Simulation summary

Ca2 Dy1 O6 Ta1 in #7, (010)-oriented surface, against: GaAs | band alignment (HSE06, as a correction to r2SCAN) (remark: 4f levels left out) | ΔEc relative to GaAs (HSE06): 2.87 eV | valence-band discontinuity ΔEv seen by holes from GaAs (HSE06 hybrid functional): 1.89 eV | HSE06 barrier min(Φe, Φh) for injection from GaAs at the most stable surface: 1.89 eV
C5 Mo2 Ta5 in #139 | r2SCAN meta-GGA | ρ: 13.36 g/cm3 | energy above the lowest-energy combination of other phases: -7 meV/atom | E_coh: 8.02 eV atom⁻¹ | D(EF): 0.51 per eV per atom
Ni2PtN in Cmcm, (010) surface, no spin | GGA-PBEsol | workfunction: 5.29 eV
La5 O12 Y3 in #6, V_O center | r2SCAN, against HSE06's band edges | oxygen vacancy donor level below the conduction band minimum: 0.67 eV | distance of the deepest charge transition level from the closer band edge: 1.72 eV
Co1 Nd1 Si2 in #63 | r2SCAN, with faces that a learned potential relaxed and DFT didn't | E_f (5 nm NP, from slabs relaxed by MLIP, not DFT): -0.486 eV atom⁻¹
O3 P2 in #4 | HSE06+D3 | formation energy from the elements: -1.69 eV atom⁻¹ [measured: P4O6 (P21/m): formation enthalpy -1640.1 kJ/mol (derived using P4O10 formation enthalpy of -2983.1 kJ/mol)]
Au2 Ba1 Te2 in #69, (113)-oriented surface | r2SCAN+rVV10 | surface energy σ: 0.33 J/m2
Ba4 Ni4 O28 P7 Si1 in #1 | r2SCAN+U | shear modulus G: 35 GPa | Young modulus: 87 GPa